Relaxed structures from a DFT study of interstitial Cu in MgZnO2 (Pmc21)

They can include metastable forms and reference structures, such as a clean host or a free molecule. Learned potentials proposed many of the starting structures, and made any amorphous part.

A periodic cell (CuMg16O32Zn16, charge -1), relaxed in HSE06 with forces of up to 0.15 eV/Å left:
65
Lattice="-6.5291 5.614 5.1527 -6.5291 5.614 -5.1527 -6.5291 -5.614 5.1527" pbc="T T T"
Mg -6.508 4.693 -2.646
O -8.139 3.682 -2.224
O -4.916 3.776 -1.987
O -9.816 6.524 -1.962
Zn -7.666 3.144 -0.447
Mg -6.453 0.783 0.035
Mg -9.813 0.9 0.005
Mg -13.06 1.027 0.03
Zn -4.9 3.737 0.007
Zn -11.43 3.757 0.023
Mg -9.926 6.72 -0.018
Zn -11.447 9.391 0.032
Mg -3.25 0.995 0.058
O -13.073 10.374 0.545
O -8.12 1.633 0.616
O -4.913 1.846 0.605
O -11.399 1.878 0.597
O -13.095 4.685 0.603
O -11.53 7.547 0.634
O -10.079 4.933 0.796
O -6.395 4.858 0.752
Cu -8.254 4.967 0.792
Zn -14.706 7.34 2.459
Mg -9.791 -0.96 2.595
Mg -6.528 -0.985 2.634
Mg -3.269 -0.954 2.574
Zn -14.705 1.86 2.616
Zn -11.407 1.86 2.576
Zn -8.158 1.889 2.589
Zn -4.931 1.861 2.578
Mg -13.079 4.614 2.563
Zn -11.462 7.487 2.619
Mg -6.485 4.688 2.745
Mg -9.904 4.695 2.763
O -8.172 -1.87 3.181
O -4.873 -1.867 3.198
O -13.054 0.92 3.176
O -9.792 0.91 3.174
O -6.535 0.895 3.19
O -14.707 3.74 3.193
O -11.489 3.709 3.228
O -4.879 3.722 3.208
O -8.191 3.782 3.184
O -16.332 6.49 3.188
O -13.071 6.472 3.206
O -9.814 6.583 3.26
Mg -9.81 0.921 5.131
Mg -6.539 0.932 5.147
Mg -12.994 1.067 5.13
Zn -8.186 -1.867 5.161
Zn -11.402 3.73 5.203
Zn -8.172 3.739 5.196
Zn -14.706 3.755 5.175
O -14.717 1.844 5.741
O -8.18 1.827 5.666
O -9.799 4.73 5.748
O -8.159 -3.728 5.79
O -9.806 -0.929 5.766
O -11.372 1.878 5.775
O -13.047 4.586 5.828
O -16.337 4.669 5.787
Mg -9.807 -0.989 7.73
Zn -14.713 1.867 7.749
Zn -11.416 1.862 7.756
O -13.068 0.971 8.384

A periodic cell (CuMg16O32Zn16, charge +3, net moment 2 μB), relaxed in DD-RSH-CAM with forces of up to 0.20 eV/Å left:
65
Lattice="-6.5291 5.614 5.1527 -6.5291 5.614 -5.1527 -6.5291 -5.614 5.1527" pbc="T T T"
Mg -6.509 4.627 -2.671
O -8.142 3.74 -2.052
O -4.874 3.757 -1.987
O -9.749 6.467 -2.029
Zn -8.144 3.65 -0.117
Mg -9.839 6.577 -0.097
Mg -9.779 0.935 -0.018
Mg -6.506 0.933 -0.02
Mg -3.222 0.947 -0.041
Zn -11.47 3.723 -0.022
Zn -4.815 3.721 -0.023
Zn -11.327 9.323 0.047
O -11.424 1.86 0.525
O -4.861 1.859 0.525
O -13.015 10.293 0.482
O -8.142 1.848 0.55
O -13.006 4.735 0.609
O -11.395 7.456 0.598
O -9.589 4.792 0.787
O -6.694 4.788 0.782
Cu -8.138 5.617 1.81
Mg -3.247 -0.989 2.483
Zn -14.671 1.843 2.519
Zn -11.467 1.824 2.521
Zn -4.819 1.826 2.521
Zn -8.143 1.889 2.515
Zn -14.673 7.452 2.545
Zn -11.421 7.48 2.549
Mg -9.802 -0.842 2.598
Mg -6.484 -0.842 2.599
Mg -16.249 4.665 2.571
Mg -13.096 4.663 2.572
Mg -10.019 4.513 2.787
Mg -6.269 4.517 2.784
O -8.143 3.968 3.017
O -9.602 6.445 3.046
O -13.065 0.853 3.128
O -4.882 -1.856 3.167
O -8.143 -1.647 3.237
O -9.784 1.026 3.162
O -6.501 1.027 3.16
O -14.673 3.7 3.19
O -11.589 3.655 3.216
O -4.699 3.657 3.214
O -16.324 6.524 3.17
O -13.02 6.524 3.168
Mg -6.534 -4.668 5.117
Mg -12.978 0.962 5.059
Mg -9.773 0.992 5.136
Mg -6.511 0.99 5.135
Zn -14.672 3.807 5.146
Zn -8.143 3.752 5.148
Zn -8.143 -1.785 5.225
Zn -11.487 3.709 5.201
O -9.799 4.681 5.635
O -8.143 -3.721 5.66
O -8.141 1.892 5.704
O -9.81 -0.879 5.76
O -11.42 1.841 5.751
O -16.275 4.69 5.796
O -13.069 4.689 5.797
O -14.674 1.642 5.882
Zn -11.395 1.867 7.702
Zn -14.67 2.197 7.898
O -13.211 0.833 8.206

A periodic cell (CuMg16O32Zn16, charge +2, net moment 1 μB), relaxed in DD-RSH-CAM:
65
Lattice="-6.5291 5.614 5.1527 -6.5291 5.614 -5.1527 -6.5291 -5.614 5.1527" pbc="T T T"
Mg -6.562 4.634 -2.631
O -8.179 3.718 -2.042
O -4.922 3.818 -1.998
O -9.792 6.498 -1.973
Mg -9.793 0.831 -0.12
Zn -11.495 3.821 -0.108
Zn -8.089 3.822 -0.107
Mg -13.022 0.976 0.007
Mg -6.563 0.977 0.007
Zn -4.898 3.761 -0.01
Mg -9.792 6.572 -0.003
Zn -11.425 9.332 -0.003
Mg -3.263 1.039 0.067
Mg -13.006 6.54 0.059
O -4.943 1.882 0.604
O -13.048 4.685 0.626
O -6.534 4.685 0.627
O -11.407 7.464 0.621
O -13.069 10.317 0.552
O -11.279 1.912 0.677
O -8.312 1.916 0.68
O -9.791 4.673 0.67
Cu -9.795 2.806 1.665
Mg -6.491 -0.979 2.52
Mg -3.262 -0.957 2.514
Zn -14.687 7.449 2.512
Mg -9.791 -0.955 2.56
Zn -14.724 1.873 2.581
Zn -4.859 1.873 2.581
Mg -13.034 4.644 2.58
Mg -6.546 4.645 2.581
Zn -11.454 7.555 2.601
Mg -9.788 4.954 2.71
Zn -11.583 1.703 2.825
Zn -8 1.71 2.826
O -11.278 3.682 3.025
O -8.297 3.686 3.032
O -4.875 -1.895 3.11
O -16.321 6.502 3.102
O -8.131 -1.796 3.155
O -13.172 0.837 3.241
O -6.412 0.838 3.24
O -9.791 0.941 3.182
O -14.666 3.743 3.164
O -4.914 3.744 3.164
O -13.063 6.531 3.187
O -9.791 6.721 3.269
Zn -8.156 -1.853 5.142
Zn -14.686 3.718 5.148
Zn -11.405 3.755 5.127
Zn -8.176 3.756 5.128
Mg -13.106 0.926 5.213
Mg -9.791 0.925 5.18
O -9.791 -0.935 5.745
O -11.443 1.861 5.655
O -8.139 1.861 5.656
O -16.32 4.666 5.744
O -13.041 4.703 5.703
O -9.792 4.73 5.681
O -8.112 -3.732 5.757
O -14.706 1.851 5.773
Mg -9.79 -0.998 7.701
Zn -11.425 1.836 7.665
Zn -14.658 1.942 7.754
O -13.049 0.918 8.339

A periodic cell (CuMg16O32Zn16, charge +1), relaxed in DD-RSH-CAM with forces of up to 0.15 eV/Å left:
65
Lattice="-6.5291 5.614 5.1527 -6.5291 5.614 -5.1527 -6.5291 -5.614 5.1527" pbc="T T T"
Mg -6.494 4.685 -2.572
O -8.155 3.781 -2.102
O -4.889 3.762 -1.983
O -9.778 6.541 -1.958
Mg -9.928 0.845 -0.354
Mg -6.527 0.932 -0.107
Zn -8.162 3.779 -0.09
Mg -3.282 0.974 0.011
Zn -11.388 3.706 0.001
Zn -4.925 3.725 -0.002
Mg -9.755 6.568 0.005
Zn -11.419 9.339 -0.002
O -8.239 1.825 0.1
Mg -12.906 6.451 0.23
O -11.382 1.811 0.56
O -4.941 1.843 0.587
O -13.033 4.588 0.649
O -9.77 4.689 0.604
O -6.549 4.695 0.591
O -11.347 7.487 0.631
O -13.002 10.346 0.633
Cu -8.969 1.467 1.712
Mg -9.79 -0.976 2.584
Mg -6.521 -0.927 2.588
Mg -3.293 -0.924 2.597
Zn -14.687 1.858 2.576
Zn -11.461 1.883 2.587
Zn -4.875 1.852 2.581
Mg -13.054 4.603 2.595
Mg -9.773 4.671 2.586
Mg -6.515 4.695 2.567
Zn -14.67 7.491 2.588
Zn -11.366 7.498 2.598
O -16.354 6.493 2.887
O -8.149 -1.852 3.144
O -13.027 6.509 3.054
O -4.897 -1.864 3.165
O -13.047 0.925 3.179
O -14.695 3.739 3.176
O -11.4 3.748 3.164
O -4.906 3.744 3.154
O -9.772 6.532 3.205
O -9.766 0.928 3.27
O -8.128 3.868 3.306
O -6.396 0.868 3.381
Zn -7.862 2.027 3.6
Mg -6.525 -4.648 5.149
Zn -8.141 -1.902 5.125
Mg -13.077 0.955 5.138
Zn -11.441 3.764 5.147
Zn -14.695 3.751 5.17
Mg -9.83 0.912 5.289
Zn -8.169 3.935 5.344
O -8.1 1.876 5.617
O -8.162 -3.776 5.742
O -9.792 -0.983 5.708
O -11.457 1.877 5.692
O -16.335 4.728 5.729
O -14.676 1.87 5.751
O -13.066 4.726 5.757
O -9.848 4.737 5.797
Mg -9.788 -1.043 7.647
Zn -14.681 1.868 7.734
Zn -11.489 1.913 7.653
O -13.041 0.932 8.336

A periodic cell (CuMg16O32Zn16, charge -1), relaxed in DD-RSH-CAM with forces of up to 0.21 eV/Å left:
65
Lattice="-6.5291 5.614 5.1527 -6.5291 5.614 -5.1527 -6.5291 -5.614 5.1527" pbc="T T T"
Mg -6.507 4.695 -2.64
O -8.143 3.688 -2.224
O -4.907 3.78 -1.99
O -9.816 6.526 -1.954
Zn -7.665 3.147 -0.446
Mg -6.458 0.79 0.034
Mg -9.816 0.895 0.005
Mg -13.063 1.007 0.027
Zn -4.882 3.745 0.013
Zn -11.436 3.761 0.025
Mg -9.928 6.698 -0.012
Zn -11.444 9.387 0.034
Mg -3.25 0.981 0.052
O -8.127 1.634 0.609
O -4.905 1.84 0.601
O -11.408 1.872 0.592
O -13.102 4.684 0.61
O -11.523 7.54 0.626
O -13.067 10.365 0.556
O -6.396 4.844 0.75
O -10.087 4.928 0.802
Cu -8.257 4.972 0.811
Zn -14.71 7.348 2.453
Mg -6.53 -0.968 2.626
Mg -9.788 -0.946 2.591
Mg -3.273 -0.949 2.572
Zn -14.704 1.857 2.61
Zn -11.41 1.862 2.575
Zn -8.159 1.888 2.589
Zn -4.928 1.864 2.577
Mg -13.077 4.623 2.567
Zn -11.463 7.488 2.617
Mg -6.477 4.692 2.736
Mg -9.908 4.701 2.756
O -8.17 -1.859 3.176
O -4.882 -1.861 3.192
O -13.054 0.921 3.182
O -9.796 0.916 3.182
O -6.532 0.901 3.198
O -14.705 3.74 3.188
O -11.488 3.715 3.227
O -4.877 3.727 3.209
O -8.19 3.793 3.183
O -16.332 6.492 3.19
O -13.077 6.476 3.207
O -9.81 6.582 3.259
Mg -9.811 0.918 5.133
Mg -6.537 0.926 5.149
Mg -12.988 1.044 5.134
Zn -8.183 -1.872 5.159
Zn -11.409 3.729 5.203
Zn -8.171 3.739 5.202
Zn -14.704 3.75 5.176
O -14.714 1.832 5.735
O -8.179 1.819 5.66
O -9.805 4.723 5.75
O -8.16 -3.738 5.78
O -9.789 -0.925 5.775
O -11.377 1.876 5.768
O -13.049 4.597 5.824
O -16.335 4.668 5.787
Mg -9.806 -0.981 7.734
Zn -14.712 1.876 7.751
Zn -11.418 1.861 7.754
O -13.072 0.968 8.386

A periodic cell (CuMg16O32Zn16, net moment 1 μB), relaxed in DD-RSH-CAM with forces of up to 0.14 eV/Å left:
65
Lattice="-6.5291 5.614 5.1527 -6.5291 5.614 -5.1527 -6.5291 -5.614 5.1527" pbc="T T T"
Mg -6.494 4.688 -2.57
O -8.156 3.786 -2.106
O -4.89 3.76 -1.985
O -9.777 6.541 -1.955
Mg -9.932 0.842 -0.361
Mg -6.527 0.932 -0.113
Zn -8.161 3.779 -0.094
Mg -13.053 0.967 -0.002
Mg -3.283 0.976 0.011
Zn -11.386 3.707 0
Zn -4.926 3.728 -0.003
Mg -9.755 6.567 0.006
Zn -11.418 9.343 -0.002
O -8.242 1.822 0.07
Mg -12.904 6.448 0.237
O -11.379 1.812 0.558
O -4.942 1.845 0.581
O -9.77 4.692 0.606
O -6.549 4.698 0.594
O -11.345 7.489 0.631
O -12.999 10.352 0.637
O -13.032 4.585 0.653
Cu -8.963 1.475 1.704
Mg -9.793 -0.973 2.586
Mg -6.52 -0.926 2.589
Mg -3.294 -0.922 2.598
Zn -4.878 1.85 2.579
Zn -14.688 1.856 2.575
Zn -11.458 1.877 2.59
Mg -13.053 4.599 2.597
Mg -9.771 4.67 2.587
Mg -6.514 4.697 2.569
Zn -14.672 7.489 2.592
Zn -11.366 7.495 2.6
O -16.359 6.486 2.883
O -13.024 6.502 3.05
O -8.149 -1.852 3.141
O -4.897 -1.865 3.164
O -13.052 0.926 3.183
O -14.696 3.738 3.175
O -11.398 3.746 3.164
O -4.906 3.743 3.153
O -9.771 6.53 3.207
O -9.774 0.92 3.272
O -8.126 3.876 3.312
O -6.387 0.861 3.391
Zn -7.863 2.023 3.601
Zn -8.14 -1.899 5.123
Mg -13.077 0.954 5.14
Zn -11.44 3.768 5.149
Zn -14.695 3.754 5.171
Mg -9.832 0.911 5.289
Zn -8.169 3.934 5.347
O -8.099 1.873 5.62
O -8.161 -3.774 5.739
O -9.791 -0.984 5.709
O -14.676 1.872 5.749
O -11.459 1.879 5.69
O -16.332 4.733 5.733
O -13.068 4.73 5.76
O -9.851 4.744 5.801
Mg -9.789 -1.045 7.646
Zn -14.682 1.866 7.734
Zn -11.488 1.91 7.652
O -13.043 0.933 8.34

A periodic cell (CuMg16O32Zn16, charge +1), relaxed in HSE06 with forces of up to 0.15 eV/Å left:
65
Lattice="-6.5291 5.614 5.1527 -6.5291 5.614 -5.1527 -6.5291 -5.614 5.1527" pbc="T T T"
Mg -6.533 4.685 -2.566
Mg -9.765 4.687 -2.547
O -8.158 3.746 -1.982
O -4.909 3.752 -2.012
O -9.817 6.546 -1.959
Mg -9.646 0.841 -0.377
Zn -11.419 3.786 -0.079
Mg -6.524 0.969 0
Mg -3.238 0.976 0.017
Zn -8.195 3.705 0.002
Zn -4.919 3.709 -0.037
Mg -9.835 6.576 0.007
Zn -11.417 9.366 0.025
O -11.331 1.83 0.119
O -8.203 1.812 0.554
O -4.888 1.843 0.593
O -13.035 4.693 0.586
O -9.809 4.693 0.599
O -11.446 7.488 0.603
O -13.049 10.338 0.602
O -6.549 4.571 0.658
Cu -10.61 1.473 1.738
Zn -14.623 7.535 2.494
Mg -9.795 -0.98 2.579
Mg -6.561 -0.934 2.583
Zn -14.721 1.853 2.579
Zn -8.135 1.882 2.573
Zn -4.906 1.859 2.574
Mg -6.53 4.592 2.611
Mg -13.08 4.702 2.561
Mg -9.811 4.664 2.58
Zn -11.433 7.477 2.582
O -16.297 6.492 2.852
O -4.901 -1.844 3.063
O -8.166 -1.86 3.173
O -6.546 0.929 3.169
O -14.681 3.742 3.152
O -8.19 3.74 3.166
O -4.888 3.73 3.189
O -9.815 6.529 3.206
O -13.078 6.554 3.184
O -9.812 0.92 3.288
O -11.462 3.893 3.303
O -13.22 0.857 3.396
Zn -11.779 2.054 3.57
Mg -6.521 -4.678 5.051
Zn -8.13 -1.888 5.148
Mg -6.515 0.958 5.133
Zn -14.693 3.724 5.143
Zn -8.142 3.763 5.145
Mg -9.773 0.917 5.304
Zn -11.413 3.939 5.342
Mg -13.21 0.832 5.407
O -11.498 1.885 5.615
O -8.106 -3.764 5.746
O -9.797 -0.993 5.694
O -8.134 1.881 5.688
O -16.306 4.726 5.723
O -14.773 1.883 5.79
O -13.116 4.727 5.78
O -9.73 4.732 5.799
Mg -9.802 -1.059 7.639
Zn -11.45 1.882 7.725
Zn -14.754 1.883 7.757
O -13.085 0.897 8.203
